LAK on r2SCAN geometries gives an O atom (bonded to 2 In, 1 Ga and 1 Zn; 2.89 Å from the defect) at interstitial H (charge -1; as H on metal; nearest metals Zn at 1.6 Å, In at 1.9 Å, Zn at 2.5 Å, Ga at 3.5 Å and Ga at 3.5 Å) in glassy InGaZnO4 (remark: such values missed their lab check; a learned potential made the glass; usually not the lowest form at this charge) a ¹⁷O NMR quadrupolar coupling parameter C_Q of 2.67 MHz. r²SCAN gives vacant O site near the boundary between Al2SiO5 and GaN(0001) (1.1 Å into the amorphous Al2SiO5 from interface 2, the N face, (000-1), of GaN against Al2SiO5, total charge 0, reaction: among the atoms of the O vacancy + H2, a step that breaks Al-Si and H-H and forms Al-H, Al-H, Al-H, O-Si and Si-H) (remark: one path at one site in one model; not checked against measurements) a reaction energy of -0.20 eV. r2SCAN+rVV10 predicts that Ca-doped rocksalt AlN with 6.25% cation substitution and charge-compensating vacancies on 2.08% of the nitrogen sites (stress-free, one quasi-random Al45Ca3N47 cell) has an average Bader charge per Al atom of 2.53 e, an average Bader charge per Ca atom of 1.37 e and an average Bader charge per N atom of -2.51 e. HSE06 on r2SCAN+rVV10 geometries predicts that a bilayer of α-In2Se3-type Al2Se3 (fourfold side down) in AbBcA BaAcB stacking (sites lettered from the bottom, anions in capitals) (remark: not checked against measurements) has a calculated bandgap of 0.4 eV. DD-PBE0 on HSE06 geometries predicts that the Au_Ti defect in tetragonal SrTiO3 (charge 0, spin 1/2, about C1 symmetry, nucleus: O with 1 Ti at 1.83 Å, 1 Au at 2.15 Å and 3 Sr at 2.56 to 2.80 Å, 2.15 Å from the atom with the most spin) (remark: this charge is never the stable one; some of the distortion may be the host's own) has an isotropic hyperfine parameter a for ¹⁷O of -110 MHz, a ¹⁷O dipolar hyperfine coupling T (A∥ = a_iso + 2T) of -27.4 MHz, a CQ(¹⁷O) of -4.13 MHz and a net unpaired spin inside the atomic Voronoi polyhedron of 0.170 electrons. PW6B95-D3(BJ)//ωB97X-D3(BJ) gives the gas-phase ligand exchange RuCl4 + SiH2I2 → RuCl3I + SiH2ClI (remark: not checked against measurements; a ground state's spin is unsure; part of the path wasn't followed, so the barrier may be higher) a ΔH‡ (298 K, singlet path, vs. separated reactants) of 52.3 kJ/mol. LAK on r2SCAN geometries gives an O atom (bonded to 3 In; 2.85 Å from the defect) at interstitial H (charge +1; as a hydroxyl; nearest metals In at 2.5 Å, In at 2.6 Å, In at 2.7 Å, In at 2.8 Å and Zn at 2.9 Å) in indium zinc oxide (amorphous, 5 In per 1 Zn) (remark: such values missed their lab check; a learned potential made the glass) a ¹⁷O NMR quadrupolar coupling parameter C_Q of 5.01 MHz. rev-vdW-DF2 gives CH3O adsorbed on Ru(10-15) precovered with 1.2 dmpd per nm² (1.69 nm² cell, dmpd: 2,4-dimethylpentadienyl) (remark: this method missed its lab check on clean surfaces) an E_form (ref. CH4(g), H2O(g), H2(g)) of 0.10 eV. HSE06 ΔSCF on r2SCAN geometries gives a Nb_Zr-V_O pair in monoclinic ZrO2 (P21/c, No. 14) (charge +1, on the O site with 3 Zr at 2.05 to 2.16 Å, atom: O with 1 Nb at 1.90 Å and 2 Zr at 2.15 to 2.28 Å, 1.9 Å from the defect) (remark: such values missed their lab check) an O 1s binding energy shift with respect to the corresponding site in the pristine bulk of 0.73 eV and an O 1s BE shift referenced to the mean over O sites in the pristine host of 0.48 eV. transition-state theory on rev-vdW-DF2//r2SCAN+rVV10 gives the etch step (*C)3CF + HF(g) → (*C)2CF2 + *CH (HF breaking the C-C back bond) on F-terminated diamond(111), one F per top-layer C atom (0.88 nm² cell) (remark: r2SCAN+rVV10 missed its lab check on barriers) a common logarithm of the rate in s⁻¹ per empty site for crossing the barrier from the gas at 1 Torr and 25 °C of -162.0, a common logarithm of the rate in s⁻¹ per empty site for crossing the barrier from the gas at 1 Torr and 250 °C of -91.5 and a common logarithm of the rate in s⁻¹ per empty site for crossing the barrier from the gas at 1 Torr and 600 °C of -53.9. r²SCAN gives layered hexagonal Zn0.67Mg0.33O with La donors on 8.33% of the cation sublattice and compensating metal-site vacancies on 4.17% of it, flat layers imposed (stress-free, one quasi-random Zn26Mg16La4O48 cell) (remark: not checked against measurements) an a-axis lattice parameter of 3.521 Å and a lattice parameter c of 4.400 Å. harmonic transition-state theory on rev-vdW-DF2 predicts that the reaction Ni(CH2CHCH2)* + H* → Ni* + CH3CHCH2* on Ni/Si-terminated NiSi(010) (axes b < a < c) (remark: this method missed its lab check on barriers) has a 200 °C forward rate constant per site at unit coverages, log10(k/s⁻¹) of 3.1, a 300 °C forward rate constant per site at unit coverages, log10(k/s⁻¹) of 4.8, a 400 °C forward rate constant per site at unit coverages, log10(k/s⁻¹) of 6.0 and a log10 of the reverse rate coefficient in s⁻¹ per surface site at 300 °C, for unit coverages of the reacting species of 3.6. r2SCAN ΔSCF on r2SCAN+rVV10 geometries gives a C atom (bonded to O and 2 C, and to N of the surface) of intact adsorbed hexafluoroacetylacetone (enol) on clean AlN(10-10) surface (coverage 1.08 per nm²) (remark: not checked against measurements; at best metastable, as a reacted form is lower) a relative C 1s binding energy (zero at C bonded to O and 2 C in Hhfac vapour, 1.31, 1.36 and 1.52 Å from the neighbouring heavy atoms) of -1.01 eV, an initial-state part of the C 1s shift (relative to C bonded to O and 2 C in gaseous Hhfac, 1.31, 1.36 and 1.52 Å from its heavy neighbours) of 0.21 eV and a final-state (screening) part of the C 1s shift (relative to C bonded to O and 2 C in gaseous Hhfac, 1.31, 1.36 and 1.52 Å from its heavy neighbours) of -1.22 eV. r²SCAN gives interstitial Pt in HfZrO4 (P21) (an ordered alloy) (remark: the guest may have taken a host atom's site) a QTAIM charge of the Pt atom with the defect in the -2 charge state of -0.92 e and a QTAIM charge of the Pt atom with the defect in the -3 charge state of -1.16 e. LC-ωPBE-D3(BJ)/SMD//B3LYP-D4 gives the aqueous reaction Si(NHSiH3)(NH2)2-NH2 + H2F3⁻ (Si–N scission, SiN_x cluster model) (3 further explicit waters, etchant at 1 mol/L, associative path) (remark: this method missed its lab check; ωB97M-V's Si-N barriers are far below those from measured etch rates) a Gibbs free energy barrier at 25 °C (largest rise from the reactants or any preceding minimum) of 28.8 kJ/mol and a log10 k (Eyring, per bond, k in s⁻¹, 25 °C, 1 M etchant) of 7.7. r2SCAN+rVV10//rev-vdW-DF2 predicts that the reaction (CH3)2NNH2* → N(CH3)2* + NH2* on Mo(110) precovered with 4.5 N(CH3)2 per nm² (1.12 nm² cell) (remark: the same calculation in rev-vdW-DF2 missed its lab check on clean surfaces' barriers; the layer rearranges into a higher form than its reference, and a lower one may exist; any barrier to entering the layer is left out; only an estimate, as no saddle converged) has an ETS relative to the gas-phase reactant of 0.11 eV.